Computed values

B0.923Ga0.077P [F-43m], random alloy by HSE06 → theoretical energy gap 1.9 eV
La4N3 [R-3m] by r2SCAN+rVV10 → theoretical energy gap 0.0 eV
Sr3V1.5P0.5O8 [R-3m], chemically disordered alloy by HSE06 → theoretical energy gap 5.3 eV
NbNiTe5 [Cmcm] by r2SCAN+rVV10 → theoretical energy gap 0.0 eV
AgGa0.233Al0.767O2 [R-3m], chemically disordered alloy by HSE06 → theoretical energy gap 2.6 eV
Ga0.875V0.125N [P6_3mc], chemically disordered alloy by HSE06 → theoretical energy gap 2.2 eV
Ba2V0.75Fe0.25O4 [P21/c], random alloy by HSE06 → theoretical energy gap 2.1 eV
TiNb5C4 [C2/m] by r2SCAN → theoretical energy gap 0.0 eV